crystal	case	functional	remark	transition level above valence band of 4H-SiC (+2/+1) [eV]	transition level below conduction band of 4H-SiC (+2/+1) [eV]	transition level above valence band of amorphous SiO2 (+2/+1) [eV]	transition level below conduction band of amorphous SiO2 (+2/+1) [eV]
C_i near the interface of nitrided SiO2 with polar-face 4H-SiC	0.6 Å into the amorphous SiO2 from interface 2, the C face, (000-1), of 4H-SiC against nitrided SiO2, bonded to 1 C + 3 Si at charge +2, bonded to 1 C + 2 Si at charge -4	HSE06 hybrid DFT	one site in one model; a metastable level; its depth differs with its charge; this method missed its lab check	0.48	2.65	2.76	4.72